DFT results

Calculations on Zn11Ba (No. 141) with r²SCAN yield a surface energy of the lowest termination of the easiest face of 0.63 J/m².
With r²SCAN, we obtain for Zr5C4 (No. 166) a surface energy of the lowest termination of the easiest face of 1.27 J/m² and a work function of the lowest termination of the easiest face of 3.64 eV.
With r²SCAN, we obtain for La4Pd5Cu2 (P2/m) a surface energy of the lowest termination of the easiest face of 0.95 J/m².
Calculations on NiRh4Ge2 (R-3m) with r²SCAN yield a surface energy of the lowest termination of the easiest face of 1.39 J/m² and a work function of the lowest termination of the easiest face of 4.71 eV.
Calculations on NiUSb2 (No. 129) with r²SCAN+rVV10 yield a surface energy of the lowest termination of the easiest face of 0.82 J/m² and a work function of the lowest termination of the easiest face of 5.22 eV.
Calculations on InZn3Y4 (No. 166) with r²SCAN yield a surface energy of the lowest termination of the easiest face of 1.07 J/m² and a work function of the lowest termination of the easiest face of 3.78 eV.
Calculations on Al2CoMn (No. 139) with r²SCAN yield a surface energy of the lowest termination of the easiest face of 1.71 J/m².
With r²SCAN, we obtain for LaPtSi2 (Cmcm) a surface energy of the lowest termination of the easiest face of 1.17 J/m².
Calculations on Sc2AsSe (No. 194) with r²SCAN yield a surface energy of the lowest termination of the easiest face of 0.90 J/m² and a work function of the lowest termination of the easiest face of 3.66 eV.
With r²SCAN, we obtain for rocksalt ScAs a surface energy of the lowest termination of the easiest face of 0.75 J/m² and a work function of the lowest termination of the easiest face of 4.32 eV.
With r²SCAN+rVV10, we obtain for AlMnY (No. 74) a surface energy of the lowest termination of the easiest face of 1.21 J/m² and a work function of the lowest termination of the easiest face of 3.27 eV.
With r²SCAN, we obtain for Ta7Ba8O24 (No. 156) a surface energy of the lowest termination of the easiest face of 1.00 J/m² and a work function of the lowest termination of the easiest face of 3.12 eV.